First-principles data

Formula	Space group	System	Theory	Calculated band-gap energy [eV]
NbZr2CN2	Imm2	on the lattice of HfZr2CN2	DFT-HSE06	0.00
Ag$_{2}$HgSnSe$_{4}$	No. 121	-	HISS	0.84
SrMgS$_{2}$	No. 123	-	WC	1.57
Mg2Cd4TeSSe4	C2/m	-2.25% biaxial strain in the (001) plane, other dimensions held	N12	0.00